## Au<sub>4</sub>BiPd<sub>3</sub> in I4/mmm, Ag<sub>Pd</sub> center (next to 8 Au and 4 Pd), 1 in 15
r2SCAN+SOC results
remark: doubtful: it includes the strain energy of another functional's geometry
substitution energy: 0.0 eV